Simulation summary

We ran r2SCAN meta-GGA on IrCdSr₃O₆ (R-3c) and found that its √⟨u_c²⟩ of Sr at 298 K is 0.079 Å, its u_rms,⊥c(Sr, 298 K) is 0.078 Å, its √⟨u_c²⟩ of Cd at 298 K is 0.063 Å, its u_rms,⊥c(Cd, 298 K) is 0.090 Å, its √⟨u_c²⟩ of Ir at 298 K is 0.054 Å and its u_rms,⊥c(Ir, 298 K) is 0.059 Å.